Simulation summary

* La₂GeI₂ [R3̄m]: GW (G₀W₀@r²SCAN) calculated direct band gap 0.78 eV, Z factor at the valence band edge 0.70, Z(CBM) 0.70, calculated Eg^SOC 0.65 eV, calculated smallest direct gap including spin–orbit coupling (SOC) 0.76 eV